First-principles data

transition-state theory with Eckart tunneling on ωB97M-V//ωB97X-D3(BJ) predicts that SiH(CH$_{3}$)$_{3}$ + SiH$_{2}$ → CH$_{3}$Si(CH$_{3}$)$_{2}$SiH$_{3}$ (insertion, gas phase) (remark: this method missed its lab check on rates; in ωB97M-V at 300 °C it's limited by collisions, so only an upper bound; a lower saddle may exist; overstated, as the saddle lies below the reactants; may be far slower at low pressure) has a log10(k$_{∞}$/k$_{coll}$) at 100 °C of 0.0, a log10(k$_{∞}$/k$_{coll}$) at 200 °C of 0.0, a log10(k$_{∞}$/k$_{coll}$) at 300 °C of -0.1 and a log10(k$_{∞}$/k$_{coll}$) at 400 °C of -0.3. transition-state theory with Eckart tunneling on ωB97M-V//ωB97X-D3(BJ) predicts that the gas-phase reaction WF6 + HOSiH2OSiH2OH → W(OSiH2OSiH2OH)F5 + HF (second reactant: a molecular model of a pair of neighbouring silanols; surface modeled: silica) (remark: not checked against measurements; a proton relay through the neighboring OH wasn't searched, and can be far lower) has a log10(k$_{∞}$/k$_{coll}$) at 100 °C of -13.1, a log10(k$_{∞}$/k$_{coll}$) at 200 °C of -11.7, a log10(k$_{∞}$/k$_{coll}$) at 300 °C of -10.7 and a log10(k$_{∞}$/k$_{coll}$) at 400 °C of -10.0. transition-state theory on rev-vdW-DF2//r2SCAN+rVV10 predicts that the reaction [C5H7O2]* + Zr(NMe2)4 → NMe2* + [C5H7O2]Zr(NMe2)3* (Zr(NMe2)4 = tetrakis(dimethylamido)zirconium) at a full inhibitor layer of acetylacetone (enol) (bound by Hacac → C5H7O2* + ½ H2; 3.4 per nm²) on pristine TiN(100) (lateral cell area 1.78 nm², under 10 Pa of gas) (remark: not checked against measurements; from a constrained structure, not a true saddle; with estimated vibrations) has a log10 of the reactive sticking coefficient at 250 °C of -46.9. transition-state theory with Eckart tunneling on ωB97M-V//ωB97X-D3(BJ) gives the gas-phase formation of Hf(HCOO)F$_{3}$ and HF from HfF$_{4}$ and HCOOH by protonolysis (remark: this method missed its lab check on rates; overstated, as the saddle lies below the reactants) a log10(k$_{∞}$/k$_{coll}$) at 100 °C of -2.6, a log10(k$_{∞}$/k$_{coll}$) at 200 °C of -3.1, a log10(k$_{∞}$/k$_{coll}$) at 300 °C of -3.4 and a log10(k$_{∞}$/k$_{coll}$) at 400 °C of -3.5. transition-state theory with Eckart tunneling on ωB97M-V//ωB97X-D3(BJ) gives the gas-phase reaction between MoO$_{2}$F$_{2}$ and SiH$_{4}$ yielding the addition product Mo(SiH$_{3}$O)(OH)F$_{2}$ (remark: not checked against measurements; needs a change of spin, so may be far slower; may be far slower at low pressure; a path in another spin may be far faster) a log10 P$_{rxn}$ (per collision, singlet channel, T = 100 °C, high-pressure limit) of -28.2, a log10 P$_{rxn}$ (per collision, singlet channel, T = 200 °C, high-pressure limit) of -23.3, a log10 P$_{rxn}$ (per collision, singlet channel, T = 300 °C, high-pressure limit) of -19.9 and a log10 P$_{rxn}$ (per collision, singlet channel, T = 400 °C, high-pressure limit) of -17.6. transition-state theory with Eckart tunneling on ωB97M-V//ωB97X-D3(BJ) predicts that the gas-phase protolysis IrF6 + HCl → IrClF5 + HF (remark: this method missed its lab check on rates; one step's saddle wasn't found in DFT; strong spin-orbit coupling is left out) has a log10(k$_{∞}$/k$_{coll}$) at 100 °C of -15.8, a log10(k$_{∞}$/k$_{coll}$) at 200 °C of -12.9, a log10(k$_{∞}$/k$_{coll}$) at 300 °C of -10.9 and a log10(k$_{∞}$/k$_{coll}$) at 400 °C of -9.6. transition-state theory with Eckart tunneling on ωB97M-V//ωB97X-D3(BJ) predicts that the gas-phase ligand-exchange reaction Al(CH$_{3}$)$_{2}$Cl + Si$_{2}$H$_{6}$ → AlH(CH$_{3}$)Cl + CH$_{3}$SiH$_{2}$SiH$_{3}$ (remark: not checked against measurements) has a log10(k$_{∞}$/k$_{coll}$) at 100 °C of -19.8, a log10(k$_{∞}$/k$_{coll}$) at 200 °C of -16.9, a log10(k$_{∞}$/k$_{coll}$) at 300 °C of -15.0 and a log10(k$_{∞}$/k$_{coll}$) at 400 °C of -13.6. transition-state theory with Eckart tunneling on ωB97M-V//ωB97X-D3(BJ) predicts that gas-phase HCl activation by Ru(CH$_{2}$CHCHCH$_{2}$)(CO)$_{2}$ through oxidative addition to yield RuH(CH$_{2}$CHCHCH$_{2}$)Cl(CO)$_{2}$ (remark: this method missed its lab check on rates; part of the path wasn't followed, so the barrier may be higher; overstated, as the saddle lies below the reactants; may be far slower at low pressure) has a log10(k$_{∞}$/k$_{coll}$) at 100 °C of -1.4, a log10(k$_{∞}$/k$_{coll}$) at 200 °C of -2.0, a log10(k$_{∞}$/k$_{coll}$) at 300 °C of -2.4 and a log10(k$_{∞}$/k$_{coll}$) at 400 °C of -2.7. transition-state theory on optB88-vdW//r2SCAN+rVV10 predicts that the reaction N-H* + MoCl5 → N-MoCl4* + HCl at a full inhibitor layer of butanoic acid (bound by nPrCOOH + NH2* → C4H7O2* + NH3; 4.3 per nm²) on amorphous Si$_{3}$N$_{4}$ with 4.3 NH$_{2}$ and 4.3 NH per 100 Å² of surface (lateral cell area 1.16 nm², under 10 Pa of gas) (remark: not checked against measurements; from a constrained structure, not a true saddle; its edge-sharing tetrahedra may be unusually reactive; one patch of a glass that a learned potential made; the slab has a lower form; with estimated vibrations) has a log10 of the reactive sticking coefficient at 400 °C of -14.8. transition-state theory with Eckart tunneling on ωB97M-V//ωB97X-D3(BJ) gives the gas-phase silylation Ru(acac)2(CO)2 + SiH4 → Ru(SiH3)(acac)(CO)2 + Hacac (Hacac: acetylacetone (enol), acac: acetylacetonate) (remark: not checked against measurements; part of the path wasn't followed, so the barrier may be higher) a log10(k$_{∞}$/k$_{coll}$) at 100 °C of -17.9, a log10(k$_{∞}$/k$_{coll}$) at 200 °C of -15.0, a log10(k$_{∞}$/k$_{coll}$) at 300 °C of -13.1 and a log10(k$_{∞}$/k$_{coll}$) at 400 °C of -11.7. transition-state theory with Eckart tunneling on ωB97M-V//ωB97X-D3(BJ) predicts that the gas-phase insertion Pt(CH3)2(cod) + SiCl2 → Pt(SiCl2CH3)(CH3)(cod) (cod: 1,5-cyclooctadiene) (remark: this method missed its lab check on rates; overstated, as the saddle lies below the reactants; may be far slower at low pressure) has a log10(k$_{∞}$/k$_{coll}$) at 100 °C of -0.8, a log10(k$_{∞}$/k$_{coll}$) at 200 °C of -2.0, a log10(k$_{∞}$/k$_{coll}$) at 300 °C of -2.8 and a log10(k$_{∞}$/k$_{coll}$) at 400 °C of -3.4. transition-state theory on optB88-vdW//r2SCAN+rVV10 gives the reaction [C2H5S]* + MoCl5 → Cl* + [C2H5S]MoCl4 at a full inhibitor layer of ethanethiol (bound by EtSH → C2H5S* + ½ H2; 5.9 per nm²) on clean (110) surface of molybdenum (lateral cell area 1.54 nm², under 10 Pa of gas) (remark: not checked against measurements; each molecule is taken to wait as the bound ion; from a constrained structure, not a true saddle; the products lie above the transition state; the top may be a constrained point on the way into the layer; with estimated vibrations) a log10 of the reactive sticking coefficient at 400 °C of -0.4. transition-state theory with Eckart tunneling on ωB97M-V//ωB97X-D3(BJ) predicts that the gas-phase formation of MoO$_{2}$(OOH)Cl and HCl from MoO$_{2}$Cl$_{2}$ and H$_{2}$O$_{2}$ by protonolysis (remark: this method missed its lab check on rates) has a log10(k$_{∞}$/k$_{coll}$) at 100 °C of -11.6, a log10(k$_{∞}$/k$_{coll}$) at 200 °C of -10.3, a log10(k$_{∞}$/k$_{coll}$) at 300 °C of -9.4 and a log10(k$_{∞}$/k$_{coll}$) at 400 °C of -8.8. transition-state theory on HSE06-D3(BJ)//r2SCAN+rVV10 gives the reaction [C2H3O2]* + Mo(PhEt)2 → [C2H3O2]Mo(PhEt)* + PhEt (Mo(PhEt)2 = bis(ethylbenzene)molybdenum) at a full inhibitor layer of acetic acid (bound by AcOH + OH* → C2H3O2* + H2O; 3.4 per nm²), less one molecule per cell, on amorphous SiO$_{2}$ with 4.1 OH/nm² (lateral cell area 1.45 nm², under 10 Pa of gas) (remark: not checked against measurements; from a constrained structure, not a true saddle; one patch of a glass that a learned potential made; the constraint may raise the top; the products lie above the transition state; the slab has a lower form; with estimated vibrations) a log10 of the reactive sticking coefficient at 250 °C of -20.3. transition-state theory on r2SCAN+rVV10 gives the reaction O-H* + HfCp2Cl2 → O-Hf(C5H5)2Cl* + HCl (HfCp2Cl2 = dichlorobis(cyclopentadienyl)hafnium) at a full inhibitor layer of butanethiol (bound by BuSH + OH* → C4H9S* + H2O; 3.3 per nm²), less one molecule per cell, on amorphous HfO$_{2}$ with 6.7 OH/nm² (lateral cell area 1.19 nm², under 10 Pa of gas) (remark: not checked against measurements; from a constrained structure, not a true saddle; one patch of a glass that a learned potential made; with estimated vibrations) a log10 of the reactive sticking coefficient at 250 °C of -1.3. transition-state theory on optB88-vdW//r2SCAN+rVV10 gives the reaction CoCp(CO)2 → Co(C5H5)(CO)* + CO* (CoCp(CO)2 = dicarbonyl(cyclopentadienyl)cobalt) on clean (0001) surface of ruthenium (lateral cell area 1.01 nm², under 10 Pa of gas) (remark: r2SCAN+rVV10 missed its lab check on sticking probabilities; an upper limit; no saddle was found) a log10 of the reactive sticking coefficient at 250 °C of 0.0. transition-state theory on optB88-vdW//r2SCAN+rVV10 predicts that the reaction MoF6 → MoF5* + F* (with further changes of bonds) on bare C54-phase TiSi$_{2}$(001) (lateral cell area 1.57 nm², under 10 Pa of gas) (remark: r2SCAN+rVV10 missed its lab check on sticking probabilities; a lower, reacted state exists; an upper limit; no saddle was found; the slab has a lower form) has a log10 of the reactive sticking coefficient at 250 °C of 0.0. transition-state theory with Eckart tunneling on ωB97M-V//ωB97X-D3(BJ) gives the gas-phase abstraction Ti(N(CH3)2)4 + H → Ti(CH3NCH2)(N(CH3)2)3 + H2 (remark: not checked against measurements) a log10(k$_{∞}$/k$_{coll}$) at 100 °C of -3.4, a log10(k$_{∞}$/k$_{coll}$) at 200 °C of -3.1, a log10(k$_{∞}$/k$_{coll}$) at 300 °C of -2.8 and a log10(k$_{∞}$/k$_{coll}$) at 400 °C of -2.7. transition-state theory on optB88-vdW//r2SCAN+rVV10 gives the reaction O-H* + Hf(OtBu)4 → O-Hf(OtBu)3* + tBuOH (Hf(OtBu)4 = tetrakis(tert-butoxo)hafnium) on amorphous TiO$_{2}$ with 4.1 OH/nm² (lateral cell area 1.46 nm², under 10 Pa of gas) (remark: r2SCAN+rVV10 missed its lab check on sticking probabilities; an upper limit; no saddle was found; one patch of a glass that a learned potential made; the path is probably at a poor site) a log10 of the reactive sticking coefficient at 250 °C of 0.0. transition-state theory with Eckart tunneling on ωB97M-V//ωB97X-D3(BJ) predicts that the gas-phase formation of Rh(CH$_{2}$CHCH$_{2}$)$_{2}$(CH$_{3}$O) and CH$_{3}$CHCH$_{2}$ from Rh(CH$_{2}$CHCH$_{2}$)$_{3}$ and CH$_{3}$OH by protonolysis (remark: this method missed its lab check on rates) has a log10(k$_{∞}$/k$_{coll}$) at 100 °C of -13.7, a log10(k$_{∞}$/k$_{coll}$) at 200 °C of -12.0, a log10(k$_{∞}$/k$_{coll}$) at 300 °C of -10.9 and a log10(k$_{∞}$/k$_{coll}$) at 400 °C of -10.1. transition-state theory with Eckart tunneling on ωB97M-V//ωB97X-D3(BJ) gives the gas-phase abstraction Ir(acac)(CO)2 + H → Ir(CH3C(O)CHC(CH2)O)(CO)2 + H2 (acac: acetylacetonate) (remark: not checked against measurements) a log10(k$_{∞}$/k$_{coll}$) at 100 °C of -6.0, a log10(k$_{∞}$/k$_{coll}$) at 200 °C of -5.2, a log10(k$_{∞}$/k$_{coll}$) at 300 °C of -4.6 and a log10(k$_{∞}$/k$_{coll}$) at 400 °C of -4.2. transition-state theory with Eckart tunneling on ωB97M-V//ωB97X-D3(BJ) predicts that the gas-phase ligand exchange MoH2Cp2 + Al(CH3)3 → MoH(CH3)Cp2 + AlH(CH3)2 (remark: not checked against measurements) has a log10(k$_{∞}$/k$_{coll}$) at 100 °C of -26.5, a log10(k$_{∞}$/k$_{coll}$) at 200 °C of -22.3, a log10(k$_{∞}$/k$_{coll}$) at 300 °C of -19.4 and a log10(k$_{∞}$/k$_{coll}$) at 400 °C of -17.4. transition-state theory on optB88-vdW//r2SCAN+rVV10 gives the reaction MoCl5 → MoCl4* + Cl* at a full inhibitor layer of trichloro(propyl)silane (bound by Si(nPr)Cl3 → SiC3H7* + 3 Cl*; 1.3 per nm²) on bare W(110) (1.48 nm² cell, gas at 10 Pa) (remark: not checked against measurements; from a constrained structure, not a true saddle; the inhibitors move aside, over an unknown barrier; with estimated vibrations) a log10 of the reactive sticking coefficient at 400 °C of 0.0. transition-state theory on HSE06-D3(BJ)//r2SCAN+rVV10 gives the reaction O-H* + Hf(MeCp)2Me(OMe) → O-Hf(MeCp)2Me* + MeOH (Hf(MeCp)2Me(OMe) = methoxo(methyl)bis(methylcyclopentadienyl)hafnium) on Mo native oxide, modeled as a-MoO$_{3}$ with 4.1 OH/nm² (lateral cell area 1.46 nm², under 10 Pa of gas) (remark: r2SCAN+rVV10 missed its lab check on sticking probabilities; a lower, reacted state exists; an upper limit; from a constrained structure, not a true saddle; one patch of a glass that a learned potential made; with estimated vibrations) a log10 of the reactive sticking coefficient at 250 °C of -1.0. transition-state theory with Eckart tunneling on ωB97M-V//ωB97X-D3(BJ) gives the gas-phase reaction between MoO$_{2}$Cl$_{2}$ and N$_{2}$H$_{4}$ yielding the addition product MoO(NH$_{2}$NH)(OH)Cl$_{2}$ (remark: not checked against measurements; may be far slower at low pressure) a log10(k$_{∞}$/k$_{coll}$) at 100 °C of -14.4, a log10(k$_{∞}$/k$_{coll}$) at 200 °C of -12.7, a log10(k$_{∞}$/k$_{coll}$) at 300 °C of -11.6 and a log10(k$_{∞}$/k$_{coll}$) at 400 °C of -10.7. transition-state theory with Eckart tunneling on ωB97M-V//ωB97X-D3(BJ) predicts that the gas-phase abstraction Ru(PhEt)(chd) + H → Ru(cyclo[C(CH2CH2)CHCHCHCHCH])(chd) + H2 (PhEt: ethylbenzene, chd: 1,3-cyclohexadiene) (remark: not checked against measurements) has a log10(k$_{∞}$/k$_{coll}$) at 100 °C of -7.6, a log10(k$_{∞}$/k$_{coll}$) at 200 °C of -6.6, a log10(k$_{∞}$/k$_{coll}$) at 300 °C of -5.8 and a log10(k$_{∞}$/k$_{coll}$) at 400 °C of -5.3. transition-state theory with Eckart tunneling on ωB97M-V//ωB97X-D3(BJ) predicts that the gas-phase reaction between MoOF$_{4}$ and H$_{2}$ yielding the addition product MoH(OH)F$_{4}$ (remark: not checked against measurements; may be far slower at low pressure) has a log10(k$_{∞}$/k$_{coll}$) at 100 °C of -34.2, a log10(k$_{∞}$/k$_{coll}$) at 200 °C of -27.8, a log10(k$_{∞}$/k$_{coll}$) at 300 °C of -23.5 and a log10(k$_{∞}$/k$_{coll}$) at 400 °C of -20.5. transition-state theory with Eckart tunneling on ωB97M-V//ωB97X-D3(BJ) predicts that the gas-phase reaction Hf(CH3O)(MeCp)2(CH3) + SiH(NH2)3 → HfH(CH3O)(MeCp)2 + Si(CH3)(NH2)3 (second reactant: a molecular model of a hydride on nitride; surface modeled: silicon nitride) (remark: not checked against measurements) has a log10(k$_{∞}$/k$_{coll}$) at 100 °C of -20.7, a log10(k$_{∞}$/k$_{coll}$) at 200 °C of -18.0, a log10(k$_{∞}$/k$_{coll}$) at 300 °C of -16.2 and a log10(k$_{∞}$/k$_{coll}$) at 400 °C of -15.0. transition-state theory with Eckart tunneling on ωB97M-V//ωB97X-D3(BJ) predicts that the gas-phase formation of SiH$_{2}$IN(CH$_{3}$)$_{2}$ and H$_{2}$ from SiH$_{3}$N(CH$_{3}$)$_{2}$ and HI by protonolysis (remark: this method missed its lab check on rates) has a log10(k$_{∞}$/k$_{coll}$) at 100 °C of -19.5, a log10(k$_{∞}$/k$_{coll}$) at 200 °C of -16.2, a log10(k$_{∞}$/k$_{coll}$) at 300 °C of -14.1 and a log10(k$_{∞}$/k$_{coll}$) at 400 °C of -12.6. transition-state theory with Eckart tunneling on ωB97M-V//ωB97X-D3(BJ) gives gas-phase ligand exchange between Pt(CH₂CHCH₂)₂ and AlCl₃ to form Pt(CH₂CHCH₂)Cl and Al(CH₂CHCH₂)Cl₂ (remark: not checked against measurements; in ωB97M-V at 300 °C it's limited by the products' separation, so only an upper bound; overstated, as the saddle lies below the reactants) a log10(k$_{∞}$/k$_{coll}$) at 100 °C of -14.1, a log10(k$_{∞}$/k$_{coll}$) at 200 °C of -10.7, a log10(k$_{∞}$/k$_{coll}$) at 300 °C of -8.5 and a log10(k$_{∞}$/k$_{coll}$) at 400 °C of -7.0. transition-state theory on ωB97M-V//r2SCAN+rVV10 gives the reaction C4H10O3P* + H2O → BuPO3H2 + OH* at a full inhibitor layer of butylphosphonic acid (bound by BuPO3H2 + OH* → PC4H10O3* + H2O; 4.7 per nm²) on amorphous Ta2O5 with 4.7 OH per nm² (1.27 nm² cell, gas at 10 Pa) (remark: r2SCAN+rVV10 missed its lab check on layers' densities and losses; a higher saddle may lie on the way; no saddle was found; one patch of a glass that a learned potential made; the barrier from the intact adsorbed state is unknown; the reference surface relaxed to a lower form; the slab has a lower form) a log10 of the reactive sticking coefficient at 250 °C of -11.1. transition-state theory with Eckart tunneling on ωB97M-V//ωB97X-D3(BJ) predicts that the gas-phase abstraction Rh(C2H4)2(acac) + OH → Rh(CH3C(O)CHC(CH2)O)(C2H4)2 + H2O (acac: acetylacetonate) (remark: not checked against measurements) has a log10(k$_{∞}$/k$_{coll}$) at 100 °C of -3.9, a log10(k$_{∞}$/k$_{coll}$) at 200 °C of -3.8, a log10(k$_{∞}$/k$_{coll}$) at 300 °C of -3.7 and a log10(k$_{∞}$/k$_{coll}$) at 400 °C of -3.6.